PBEsol predicts that MgSc2Ir (P4/mmm) has an energy of formation of -0.54 eV per atom. SOGGA gives a neutral Zn interstitial in BaZn3Ga (I4mm) (25-atom cell) a density of states within about 0.4 eV of the Fermi level of 0.440 states/eV per atom. HSE12s gives a thin film exposing the (001) face of Lu-Sn compound LuSn₂ (about 8 Å thick, with Y for the outermost Lu) (remark: doubtful) a density of states within about 0.2 eV of the Fermi level of 0.401 states/eV per atom. HSE03 predicts that the (10-10) face of Zr-Co-Al compound Zr₂Co₃Al (P6₃/mmc) (4.4 Å film) (remark: doubtful: it includes the strain energy of another functional's geometry) has a surface energy of 1.45 J/m².